Computed values

With DFT-PBEsol, we obtain for the band of the Si-O stretch of OH bonded to Si (the higher in wavenumber of 2 such; one mode per cell) at the reacting site after the step O-Ru(C5H5)(CO)2* + H2O → O-Ru(OH)(CO)2* + CpH (earlier: RuCpEt(CO)2 binds at O-H and loses Et as C2H6) on α-cristobalite SiO2(101) slab bearing 4.9 single silanols (≡Si-OH) per square nanometer of surface (lateral cell size 1.6 nm²) (remark: such values missed their lab check in r2SCAN+rVV10; the product may have lower forms) an ω_harm of 953 cm-1.